Simulation summary

* FeZn6 in No. 225, non-spin-polarized: AM05 (remark: doubtful: it includes the strain energy of another functional's geometry) energy difference E − E(FM start) 42.19 meV per Fe atom
* LiNaTe2Zn in No. 156: PBEsol direction-averaged hole mass mh (harmonic mean) 0.363 mₑ
* Cd5PbS3Se3 in No. 156: r²SCAN average volume per atom 28.7 Å³/atom
* AgCl6LaRb2 in No. 225, biaxial ε∥ = -1.5%, (110) plane: PET-MAD-S 1.6 (machine-learned potential) average volume per atom 32.1 Å³/atom
* TaRh2Co in Ama2: PBEsol lowest zone-center optical phonon frequency (negative if imaginary) 96.95 1/cm
* P3Rh4Sr in No. 123: PBEsol K0 125 GPa
* CuNiP2Sr2 in No. 187: HISS elastic modulus C33 126.9 GPa, elastic modulus C44 43.28 GPa, Poisson's ratio (Hill) 0.266, vL (polycrystal) 5.259 km/s, S-wave velocity of the polycrystalline material 2.971 km/s, elastic-constant Debye temperature TD 361.4 K
* CdO3Sr2 in No. 12: PBEsol formation enthalpy -2.22 eV/atom
* GePtTi in No. 129, (001) plane strained biaxially by +2.25%, remaining dimensions unchanged: SCAN DOS near EF (about ±0.2 eV) 0.337 states/eV per atom
* Ag2LiS4Sb in No. 121: HSE06 calculated energy gap 1.76 eV
* RuSiTi in No. 62, biaxial ε∥ = -3%, (001) plane: r²SCAN lattice constant a 5.938 Å, lattice parameter b 3.858 Å, c 7.373 Å, density 6.962 g/cm3, mean distance to the closest neighbouring atom 2.467 Å, minimum distance from Ru to its nearest neighbors 2.378 Å
* BaO6SrVZr in No. 216: PBEsol magnetic moment 0.10 μB/atom
* C4H11NO2Te in No. 31: HSE06+D3(BJ) calculated smallest direct gap 4.053 eV
* Fe2P2O7 in C2/m, -0.5% uniaxial strain along [010]: HSE06 longest O bond length in the first coordination shell 1.558 Å, strain averaged over the two transverse directions 0.119 %
* Ga4SiSr2Zn3 in No. 115, biaxial ε∥ = -0.8%, (001) plane: PBEsol (remark: doubtful) DOS near EF (about ±0.2 eV) 0.323 states/eV per atom, energy relative to the unstrained structure 0.949 meV atom⁻¹
* Pt8Zr in No. 139: r2SCAN+SOC formation enthalpy -0.51 eV/atom